Computed values

According to DFT-PBEsol, Cu2Pt3Sr (P6/mmm, no. 191) has a formation energy from the elements of -0.49 eV/atom.
At the DFT-PBEsol level, cubic double perovskite barium magnesium tungstate shows a formation energy from the elements of -2.88 eV/atom.
At the AM05 level, PtAu2Zn (P4/mmm) shows a formation energy from the elements of -0.25 eV/atom.
At the DFT (r2SCAN) level, Al4PAsSb2 (P-4m2, no. 115) shows a formation energy from the elements of -0.42 eV/atom.
At the DFT (r2SCAN) level, ordered In0.2Al0.8N (Imm2, no. 44) shows a formation energy from the elements of -1.27 eV/atom.
At the r2SCAN+D3(BJ) level, BaTiS3 (barium titanium sulfide) (P4mm, no. 99) shows a formation energy from the elements of -2.00 eV/atom.
According to DFT-PBEsol, Hg3S2Se (Imm2, no. 44) has a formation energy from the elements of -0.20 eV/atom.
At the hybrid DFT (HSE06) level, AlGa5P4Sb2 (Pmm2, no. 25) shows a formation energy from the elements of -0.40 eV/atom.
At the DFT (r2SCAN) level, TiNbMg (Imm2) shows a formation energy from the elements of 0.18 eV/atom.
At the hybrid DFT (HSE06) level, Na2TeO4 (I4/mmm) shows a formation energy from the elements of -1.33 eV/atom. As measured, Na2TeO4 (phase not stated) has a formation enthalpy of -1309 kJ/mol.
At the vdW-DF3-opt2 level, InSrCsBr6 (P312, no. 149) shows a formation energy from the elements of -1.74 eV/atom.
According to DFT-PBEsol, BeZn2HgTe4 (P-42m) has a formation energy from the elements of -0.30 eV/atom.